First-principles data

Na2Ti3O7 [P21/m] | DFT-HSE06 | highest phonon at Γ with LO-TO splitting: 979 cm⁻¹
monoclinic AsK₃S₁₁Ta₂ [No. 9], with r2SCAN cell and atomic positions | evGW0 | computed band gap: 3.55 eV [experiment: optical gap = 2.21 eV (powder, electronic absorption spectroscopy)]
rhombohedral B4C [R-3m] | DFT-PBE | volume: 7.4 Å³ per atom
rock-salt strontium oxide [No. 225] | BLYP | bulk modulus: 81 GPa [experiment: bulk modulus = 91 GPa (halite, 298 K, isothermal)]